First-principles data

r2SCAN+rVV10 predicts that an isolated Os adatom on O-terminated TiN(111) (a full O monolayer in place of the next N layer) (remark: this method missed its lab check on barriers; the adatom is metastable, as it's lower once it enters or rearranges the surface; an idealized termination) has an E_d (hopping, easiest direction) of 0.789 eV.
DFT (PBEsol) gives Al_1 on Ir(100) (remark: the same calculation in r2SCAN+rVV10 missed its lab check on barriers) an E_d (hopping, easiest direction) of 1.137 eV and an exchange-mechanism migration barrier of the adatom at the surface of 1.678 eV.
rev-vdW-DF2 predicts that a single S atom adsorbed on monolayer MoTe₂ (remark: the same calculation in r2SCAN+rVV10 missed its lab check on barriers; assumes that the spin changes freely along the path) has an E_d (hopping, easiest direction) of 1.070 eV.
DFT (PBEsol) gives a single Co adatom on Cu(111) with Bi in a quarter of its top layer (remark: not checked against measurements; the added element's arrangement is assumed) an E_d (hopping, easiest direction) of 0.516 eV and an exchange-mechanism migration barrier of the adatom at the surface of 0.792 eV.
r2SCAN+rVV10 gives a lone Au atom adsorbed on Ti(0001) with both in-plane lattice constants expanded by 3% (remark: not checked against measurements) an E_d (hopping, easiest direction) of 0.126 eV.
rev-vdW-DF2 gives a lone S ad-atom directly on RuAl(110), with no layer in between (remark: the same calculation in r2SCAN+rVV10 missed its lab check on barriers) an E_d (hopping, easiest direction) of 0.703 eV.
RPBE predicts that P_1 on W(100) (remark: the same calculation in r2SCAN+rVV10 missed its lab check on barriers) has an E_d (hopping, easiest direction) of 1.672 eV and a hopping diffusion barrier along the second easiest direction of 1.672 eV.
rev-vdW-DF2 gives a lone Bi ad-atom directly on TaC(100), with no layer in between (remark: the same calculation in r2SCAN+rVV10 missed its lab check on barriers) an E_d (hopping, easiest direction) of 0.806 eV.